Simulation summary

non-crystalline In–Ga–Zn oxide with [In]:[Ga]:[Zn] = 1:3:6, Zn atom (bonded to 4 O; to 5 O without the defect; 3.91 Å from the defect) at interstitial H (charge -1; as a hydroxyl; nearest metals Zn at 2.4 Å, Zn at 2.4 Å, In at 2.6 Å, Zn at 2.7 Å and Zn at 2.7 Å); DFT-r2SCAN (remark: such values missed their lab check; a learned potential made the glass; metals trap two of the electrons, and in HSE06 such forms are almost never as stable as charge +1); ⁶⁷Zn quadrupole coupling C_Q (eQV_zz/h): 18.1 MHz; electric-field-gradient (EFG) asymmetry η: 0.73
am-InGaZnO4, Zn atom (bonded to 4 O; 3.13 Å from the defect) at an O vacancy holding one H (charge -1; as H on metal; the missing O was bonded to 1 In, 2 Ga and 1 Zn; nearest metals Ga at 2.0 Å, Zn at 2.0 Å, Ga at 2.2 Å, In at 2.4 Å and Zn at 3.3 Å); LAK on r²SCAN geometries (remark: such values missed their lab check; a learned potential made the glass; it may ionize in a larger cell; metals trap two of the electrons, and in HSE06 such forms are almost never as stable as charge +1; the sign means little, as η is near 1); ⁶⁷Zn quadrupole coupling C_Q (eQV_zz/h): -18.0 MHz
amorphous In-Ga-Zn oxide (In:Ga:Zn = 2:1:2), Zn atom (bonded to 5 O at 1.99 to 2.17 Å), defect-free, quenched sample 3; HSE06 on r²SCAN geometries (remark: such values missed their lab check; a learned potential made the glass); ⁶⁷Zn quadrupole coupling C_Q (eQV_zz/h): -10.2 MHz
non-crystalline In–Ga–Zn oxide with [In]:[Ga]:[Zn] = 1:1:4, Zn atom (bonded to 5 O at 2.03 to 2.31 Å), defect-free, melt-quenched sample 1; DFT-r2SCAN (remark: such values missed their lab check; a learned potential made the glass); ⁶⁷Zn quadrupole coupling C_Q (eQV_zz/h): 27.1 MHz; electric-field-gradient (EFG) asymmetry η: 0.48
amorphous In-Ga-Zn oxide (In:Ga:Zn = 3:1:2), Zn atom (bonded to 4 O; 3.88 Å from the defect) at an O vacancy (charge 0; the missing O was bonded to 1 In, 1 Ga and 2 Zn; nearest metals In at 1.4 Å, Zn at 1.8 Å, Zn at 2.6 Å, Ga at 3.0 Å and Ga at 3.6 Å); LAK on r²SCAN geometries (remark: such values missed their lab check; a learned potential made the glass); ⁶⁷Zn quadrupole coupling C_Q (eQV_zz/h): -14.1 MHz
amorphous In-Zn-O with In:Zn = 1:3, Zn atom (bonded to 3 O; to 4 O without the defect; 2.43 Å from the defect) at an O vacancy (charge +2; the missing O was bonded to 4 Zn; nearest metals Zn at 2.4 Å, Zn at 2.5 Å, Zn at 2.5 Å, Zn at 2.6 Å and Zn at 2.8 Å); LAK on r²SCAN geometries (remark: such values missed their lab check; a learned potential made the glass); ⁶⁷Zn quadrupole coupling C_Q (eQV_zz/h): 59.0 MHz
amorphous In-Zn-O with In:Zn = 1:5, Zn atom (bonded to 4 O at 1.90 to 1.98 Å), defect-free, melt-quenched sample 1; DFT-r2SCAN (remark: such values missed their lab check; a learned potential made the glass); ⁶⁷Zn quadrupole coupling C_Q (eQV_zz/h): 16.9 MHz; electric-field-gradient (EFG) asymmetry η: 0.66
amorphous In-Zn-O with In:Zn = 2:1, Zn atom (bonded to 4 O; 3.71 Å from the defect) at interstitial H (charge -1; as a hydroxyl; nearest metals Zn at 2.3 Å, Zn at 2.5 Å, In at 2.7 Å, In at 2.9 Å and In at 2.9 Å); DFT-r2SCAN (remark: such values missed their lab check; a learned potential made the glass; it may ionize in a larger cell; metals trap two of the electrons, and in HSE06 such forms are almost never as stable as charge +1; includes a lasting rearrangement of the glass; the sign means little, as η is near 1); ⁶⁷Zn quadrupole coupling C_Q (eQV_zz/h): -21.3 MHz; electric-field-gradient (EFG) asymmetry η: 0.93
non-crystalline In–Ga–Zn oxide with [In]:[Ga]:[Zn] = 2:2:1, Zn atom (bonded to 4 O at 1.96 to 2.06 Å), defect-free, melt-quenched sample 2; HSE06 on r²SCAN geometries (remark: such values missed their lab check; a learned potential made the glass); ⁶⁷Zn quadrupole coupling C_Q (eQV_zz/h): 13.5 MHz
amorphous Ga-Zn oxide (Ga:Zn = 1:5), Zn atom (bonded to 5 O at 1.92 to 2.30 Å), defect-free, quenched sample 1; HSE06 on r²SCAN geometries (remark: such values missed their lab check; a learned potential made the glass); ⁶⁷Zn quadrupole coupling C_Q (eQV_zz/h): -19.1 MHz
amorphous In-Ga-Zn oxide (In:Ga:Zn = 1:3:2), Zn atom (with a share of the trapped electrons; neighbours O at 1.98, 2.02 and 2.10 Å; nearest metal Ga at 2.47 Å; 1.61 Å from the defect) at an O vacancy holding one H (charge -1; as H on metal; the missing O was bonded to 1 Ga and 3 Zn; nearest metals Ga at 1.6 Å, Zn at 1.6 Å, Ga at 2.0 Å, Ga at 3.2 Å and Ga at 3.3 Å); LAK on r²SCAN geometries (remark: such values missed their lab check; a learned potential made the glass; it may ionize in a larger cell; metals trap two of the electrons, and in HSE06 such forms are almost never as stable as charge +1); ⁶⁷Zn quadrupole coupling C_Q (eQV_zz/h): 26.0 MHz; electric-field-gradient (EFG) asymmetry η: 0.23